Mo on In's site next to a vacancy of In in bixbyite In2O3 in Ia-3 (charge +1, spin 1/2, on the In site with 6 O at a mean 2.18 Å and the In site with 6 O at a mean 2.19 Å, about C1 symmetry, nucleus: In with 6 O at 2.15 to 2.20 Å, 4.51 Å from the atom with the most spin) was studied in hybrid DFT (HSE06) (remark: this charge is never the stable one; the isotropic part lacks core polarization), where its ¹¹⁵In HFC tensor principal value closest to zero equals -18.9 MHz, its intermediate-magnitude principal value of the ¹¹⁵In hyperfine tensor equals -22.0 MHz and its ¹¹⁵In hyperfine A-tensor eigenvalue with the largest absolute value equals -22.3 MHz.

Within r2SCAN with semicore states, an O atom (bonded to 3 In at 2.07 to 2.19 Å) in amorphous In-Zn oxide (In:Zn = 1:2) (defect-free, quenched sample 6) (remark: such values missed their lab check; a learned potential made the glass) is found to have a nuclear quadrupole coupling constant C_Q of ¹⁷O of 4.62 MHz.

Within optB88-vdW on rev-vdW-DF2 geometries, an ordered monolayer of the phosphonic acid C2H7O3P (R-PO(OH)2 → RPO3H* + H*, R = ethyl, H* on a surface anion) on bare GaN(10-10) (remark: this kind of calculation missed its lab check; at one density or more, protons moved, so the layer isn't quite the equation's product) is found to have a grafting density giving the lowest per-molecule energy (of 2.43, 3.04 and 4.06) of 3.04 molecules/nm².

Within HSE06 ΔSCF on r2SCAN+rVV10 geometries, a Si atom (in a molecule with no bond to the surface; bonded to O and 3 C) of intact adsorbed SiMe3(OEt) on Si(100)-(2×1) with one OH and one H coadsorbed on each dimer in a non-alternating arrangement along the row (surface coverage 0.85 nm⁻²) (remark: its lab check passed, but had no case like this; the surface is metastable, as it has a lower form) is found to have a BE(Si 2p3/2) relative to E_vac of the surface prior to adsorption (single-line experimental calibration) of 106.27 eV and a XPS chemical shift of Si 2p3/2 from the substrate component of 2.59 eV.

The Fᵢ-Ga_Zr complex in monoclinic O₂Zr (charge -1, spin 1/2, about C1 symmetry, nucleus: O with 1 O at 2.07 Å and 3 Zr at 2.09 to 2.17 Å, 2.07 Å from the atom with the most spin) was studied in hybrid DFT (HSE06) (remark: this charge is never the stable one), where its ¹⁷O A-tensor eigenvalue of smallest magnitude equals 4.96 MHz, its intermediate-magnitude principal value of the ¹⁷O hyperfine tensor equals 5.41 MHz, its ¹⁷O principal hyperfine coupling constant (largest in magnitude) equals -172 MHz and its A_iso^core(¹⁷O) equals 51.2 MHz.

Within RPBE on r2SCAN geometries, lanthanum diffusing by the vacancy mechanism in orthorhombic Ni₂Si in Pnma, orthorhombic (Ni sublattice, paired with V_Ni, lattice parameters b < a < c) (remark: not checked against measurements; the host rearranges differently round the pair and the lone vacancy; in the lowest pair an atom of Si has filled the Ni vacancy and left its own site empty) is found to have an Eb(solute–vacancy), with Eb > 0 for attraction of 1.32 eV.

The point defect Sc_Si in sinoite (N₂OSi₂) (N↑ − N↓ equivalent to 1 μB at q = 0 and 0 μB at q = -1) was studied in DD-r2SCAN (remark: such values missed their lab check), where its vertical PL energy, conduction band electron captured by the defect at q = 0 equals 5.03 eV, its E_opt (vertical), electron photoionization to the conduction band from charge -1 equals 7.39 eV, its vertical PL energy, valence band hole captured by the defect at q = -1 equals 0.66 eV and its Franck-Condon photoionization energy for hole release from charge 0 equals 3.02 eV.

Within hybrid DFT (HSE06), N on O's site near the interface of amorphous Al2O3 on amorphous InGa3Zn2O8 (0.7 Å into the amorphous Al2O3 from interface 1, at a site bonded to 3 Al) (remark: one site in one model; a metastable level; the glass itself may hold the carrier; a lower electronic state wasn't relaxed; includes a wider rearrangement of the stack; its depth differs with its charge; this method missed its lab check) is found to have a (+3/+2) charge transition level above the VBM of amorphous InGa₃Zn₂O₈ of 0.74 eV, an energy from the +3/+2 transition level up to the amorphous InGa₃Zn₂O₈ CBM of 2.12 eV, a (+3/+2) charge transition level above the VBM of amorphous Al₂O₃ of 0.46 eV and an energy from the +3/+2 transition level up to the amorphous Al₂O₃ CBM of 4.97 eV.

The V_Ge-F_O complex in hexagonal GeO₂ (charge 0, spin 1/2, about C1 symmetry, nucleus: Ge with 4 O at 1.74 to 1.77 Å, 1.77 Å from the atom with the most spin) was studied in hybrid DFT (HSE06) (remark: the isotropic part lacks core polarization), where its a_iso(⁷³Ge) equals 25.8 MHz and its uniaxial part (A∥ − A_iso)/2 of the Ge-73 hyperfine tensor equals -0.61 MHz.

the aqueous cleavage of the Si-Cl bond of Si(SiH3)3-Cl (a cluster model of silicon after a halogen's etch) by HF (3 further explicit waters, etchant at 1 mol/L, associative path) was studied in r2SCAN-D4/SMD//B3LYP-D4 (remark: this method missed its lab check; no saddle was found, so a constrained structure stands in for it), where its relative free energy of TS2 at 25 °C (Si-Cl cleavage, separated reactants taken as zero) equals 16.6 kJ/mol.

Within harmonic transition-state theory on optB88-vdW//rev-vdW-DF2, the reaction SiH₂Cl₂* → SiH₂Cl* + Cl* on Si-terminated NbSi₂(101̄2) precovered with 7.8 CH₃ per nm² (1.53 nm² surface supercell) (remark: the same calculation in rev-vdW-DF2 missed its lab check on clean surfaces' barriers; the surface itself rearranges; the layer rearranges into a higher form than its reference, and a lower one may exist; may include a further rebuilding of the surface; any barrier to entering the layer is left out) is found to have a log10 of the reactive sticking probability at 300 °C, assuming no blocking by the layer of -11.3.

Ni replacing Ti at the metal-centered coherent twin boundary (cations on the twin plane), (111), in cubic NTi in Fm3̄m, cubic was studied in DFT (r2SCAN), where its nickel Bader net charge away from the fault (bulk-like site) equals 1.08 e and its relaxation volume far from the fault equals -0.7 Å^3.

Within r2SCAN ΔSCF on r2SCAN+rVV10 geometries, an N atom (in C9H17HfN2; bonded to 2 C and Hf; accepting an H bond from N; one of 2 alike) of the adsorbed product of the step N-H* + HfCp(NMe2)3 → N-Hf(C5H5)(NMe2)2* + HNMe2 on NH₂/NH-terminated β-Si₃N₄(0001) with 6.0 NH₂ nm⁻² and 6.0 NH nm⁻² (surface coverage 0.67 nm⁻²) (remark: not checked against measurements; the product may have lower forms) is found to have a nitrogen 1s core-electron binding-energy shift relative to N bonded to 2 C and Hf in gaseous HfCp(NMe2)3, averaged over 3 such atoms of -0.88 eV, an initial-state N 1s chemical shift relative to N bonded to 2 C and Hf in gaseous HfCp(NMe2)3, averaged over 3 such sites of -0.05 eV and a ΔEFS, final-state part of the N 1s CLS referenced to N bound to 2 C and Hf in gaseous CpHf(NMe2)3, mean of 3 such atoms of -0.83 eV.

Within DFT (PBEsol), the band of the Si-O stretch of OH bonded to Si (mixed with the symmetric N-C stretch of CH3 bonded to N; one mode per cell) at the reacting site after the step O-H* + HfCp(NMe2)3 → O-Hf(NMe2)3* + CpH on OH-terminated α-cristobalite SiO₂(101) with 4.9 single Si-OH groups per nm² (1.6 nm² supercell) (remark: not checked against measurements; the product may have lower forms; rough, from few k-points) is found to have an integrated IR absorption intensity per cell, summed over both in-plane polarisations of 32 km/mol.

Within ωB97M-V/SMD//B3LYP-D4, TS2 of aqueous Si-N scission by H₂F₃⁻ (silicon nitride modeled as the cluster Si(NHSiH₃)₂(NH₂)-NHSiH₃) (3 further explicit waters, etchant at 1 mol/L, associative path; at this point: 2 H transfers) is found to have a Wiberg bond order between the central Si and the leaving N of 0.76, a q_IAO(central Si) of 1.74 e and a leaving N atom charge (IAO) of -1.16 e.

CHCHC* → CHC* + CH* on Si-terminated Mo₅Si₃(110) was studied in r2SCAN+rVV10//rev-vdW-DF2 (remark: the same calculation in rev-vdW-DF2 missed its lab check), where its ETS − EIS, with the adsorbed reactant as initial state equals 0.85 eV.

cyclo[C(CHCH₂)CHCHCHCH]* -> cyclo[C(CHCH₂)CCHCHCH]* + H* on Al-terminated NiAl(100) was studied in rev-vdW-DF2, where its d(C–H) at the transition state for the bond being cleaved equals 1.54 Å, its ν_imag of the transition state (magnitude, slab frozen) equals 1350 cm^-1, its total net Bader charge of the adsorbed species in the TS geometry equals -2.93 e and its ZPE difference between transition state and initial state equals -0.18 eV.

the elementary step HCHO* → HCO* + H* on PF₃-covered Ir(111) with 2.9 preadsorbed PF₃ per nm² (1.03 nm² surface supercell) was studied in optB88-vdW//rev-vdW-DF2 (remark: the same calculation in rev-vdW-DF2 missed its lab check on clean surfaces' barriers; the saddle is mainly another motion than the bond's breaking), where its ETS − EIS, with the adsorbed reactant as initial state equals 0.15 eV and its activation energy of the reverse reaction from the separately adsorbed products equals 0.72 eV.

Within PBEsol on rescaled r2SCAN geometries, the V_P–F complex in hexagonal MoP in P6̄m2, hexagonal (F coordinated by 6 Mo and 1 P, vacancy formation energy included, F referenced to F₂ gas and removed P to elemental P) (remark: not checked against measurements) is found to have an E_sol (no ZPE) of 1.35 eV and an impurity solution energy after r2SCAN zero-point correction of 1.37 eV.

Within DFT (PBEsol), Pca2₁ Hf₀.₇₅Zr₀.₂₅O₂ with 3.12% Ti on the cation sites (cell relaxed to zero stress, single Hf₂₃Zr₈TiO₆₄ SQS, all units switched together via the tetragonal structure) (remark: the same calculation in r2SCAN+rVV10 missed its lab check; real films switch at far lower fields) is found to have an intrinsic coercive field from the maximum slope of the switching path, forward of 15.0 MV/cm and an intrinsic coercive field from max. dE/dP along the path, backward switching of 14.9 MV/cm.

Within r2SCAN+rVV10, the reaction ZrCl4 → ZrCl3* + Cl* (dissociative adsorption) on bare p(2×2) reconstruction of Ge(100), dimers buckled (surface cell area 1.28 nm²) (remark: not checked against measurements) is found to have an adsorption energy before reaction (negative if bound) of -1.18 eV, an E_rxn (product vs. separated reactants) of -1.01 eV and an energy of the product at the best site found, relative to the separated reactants of -1.14 eV.

Within r2SCAN-D4/SMD//B3LYP-D4, OH⁻-induced splitting of Si(OSiH₃)F₂-OSiH₃ (SiO₂ model cluster) at its Si–O bond under aqueous conditions (1 extra explicit H2O, 1 M etchant, associative mechanism) (remark: this method missed its lab check; with so few waters the barrier may be far off) is found to have an effective activation Gibbs energy at 25 °C (maximum rise above the lowest preceding minimum, reactants included) of 59.4 kJ/mol and a base-10 logarithm of the per-bond Eyring rate in s⁻¹ at 25 °C and an etchant concentration of 1 mol L⁻¹ of 2.4.

Within PBEsol on HSE06 geometries, vanadium (V, which isn't a vacancy) on Al's site in wurtzite AlN in P63mc (charge -1, spin 3/2, about C1 symmetry, nucleus: Al with 4 N at 1.83 to 1.91 Å, 3.11 Å from the atom with the most spin) is found to have a ²⁷Al quadrupolar coupling constant of -4.96 MHz and a net spin within the atom's Voronoi cell of 0.037 electrons.

Within CCSD(T)//ωB97X-D3(BJ), the gas-phase ion-pair formation e⁻ + YCl2(OiPr) → YCl(OiPr)⁺ + Cl⁻ + e⁻ (remark: not checked against measurements) is found to have an Eth (thermochemical, 0 K) of 7.71 eV.

Within ωB97M-V/C-PCM//B3LYP-D4, the breaking of the Si–F bond in Si(OH)₃-F by aqueous OH⁻ (1 M etchant, 4 more waters treated explicitly, associative channel) (remark: this method missed its lab check) is found to have a relative Gibbs energy of the pre-reactive complex (25 °C, separated reactants as zero) of -25.9 kJ/mol, a relative Gibbs free energy of TS1 (Si-O bond forming and 2 H transfers, 25 °C, separated reactants set to zero) of 14.7 kJ/mol, a G_rel of the intermediate (adduct, 25 °C, separated reactants as reference) of -25.3 kJ/mol, a relative free energy of TS2 at 25 °C (Si-F cleavage, separated reactants taken as zero) of -5.8 kJ/mol and a G_rel of the product complex (25 °C, reference: infinitely separated reactants) of -42.6 kJ/mol.

Within DFT (r2SCAN), GaSb in F-43m (in shear on (111) along [11-2], other stresses relaxed) is found to have a relative volume change at 1.4% shear strain of 0.0 %, a relative volume change at 3.5% shear strain of 0.0 %, a relative volume change at 7% shear strain of 0.0 %, a relative volume change at 10.5% shear strain of -0.2 %, a relative volume change at 14% shear strain of -0.2 % and a relative volume change at 17.5% shear strain of -0.4 %.

The removal of one surface atom as TaH(g) on initially clean cubic TaN(100) after adsorption of 1.3 H atoms per nm² (surface unit cell of 0.77 nm²) was studied in RPBE//r2SCAN+rVV10 (remark: not checked against measurements; an upper bound; the starting surface has a lower form), where its E_removal (easiest site found, any ligands from the surface) equals 7.76 eV.

the gas-phase oxidative addition Pt(CH2CHCH2)2 + H2O → PtH(CH2CHCH2)2(OH) was studied in PW6B95-D3(BJ)//ωB97X-D3(BJ) (remark: the same calculation in ωB97M-V missed its lab check on transition metals' reaction enthalpies; the path may end in a higher isomer of the product), where its 298 K reaction enthalpy equals 125.7 kJ/mol.

a CaTiO₃-based perovskite alloy with 1 Sr on the Ca sublattice and 1 Zr on the Ti sublattice per 8 formula units (one special quasirandom structure, stress-free geometry, space group P1, pseudocubic a ≤ b ≤ c, mechanically clamped single domain at 0 K) was studied in DFT-LDA (remark: the same calculation in r2SCAN+rVV10 missed its lab check; the perovskite cell's tilts and polarity may come from its cation order; the cell is polar, so this may be a frozen ferroelectric's response; r2SCAN+rVV10 overestimates undoped CaTiO3's permittivity), where its effective k value along a over ±1 MV/cm equals 143, its a-axis polarisation induced by a field of 1 MV/cm in the less polarisable sense equals 12.55 μC cm⁻², its a-axis stored energy density U at 1 MV/cm for the stiffer polarity equals 5.25 J/cm³, its induced dipole moment per unit volume along a at 1 MV/cm (softer bias polarity) equals 12.68 μC cm⁻² and its capacitive energy density at an a-axis electric field of 1 MV/cm with the softer polarity equals 4.66 J/cm³.

The Si_Ga-Fe_Ga complex in beta-Ga₂O₃ (charge +1, spin 5/2, on the Ga site with 4 O at a mean 1.84 Å and the Ga site with 6 O at a mean 2.00 Å, about Cs symmetry, nucleus: O with 2 Ga at 1.84 Å and 1 Fe at 1.96 Å, 1.96 Å from the atom with the most spin) was studied in r2SCAN on HSE06 geometries, where its eQV_zz/h at the ¹⁷O nucleus equals 5.55 MHz and its net spin within the atom's Voronoi cell equals 0.133 electrons.

Within HSE06 on r2SCAN geometries, an O atom (bonded to 2 Ga and 2 Zn; 3.52 Å from the defect) at interstitial H (charge -1; as a hydroxyl; nearest metals Ga at 2.4 Å, Ga at 2.5 Å, Ga at 2.6 Å, Ga at 2.6 Å and Ga at 2.9 Å) in amorphous Ga-Zn oxide (Ga:Zn = 5:1) (remark: such values missed their lab check; a learned potential made the glass; metals trap two of the electrons; includes a lasting rearrangement of the glass) is found to have a nuclear quadrupole coupling constant C_Q of ¹⁷O of 2.61 MHz.

Within harmonic transition-state theory on RPBE//rev-vdW-DF2, the reaction Si₃H₈* → SiH₃SiHSiH₃* + H* on Si-terminated PtSi(011) (axes b < a < c) precovered with 6.3 Cl per nm² (1.58 nm² surface supercell) (remark: the surface itself rearranges) is found to have a base-10 logarithm of the per-site reverse rate constant in s⁻¹ at 300 °C and unit coverages of 8.2 and a log10 of the reactive sticking probability at 300 °C, assuming no blocking by the layer of -24.6.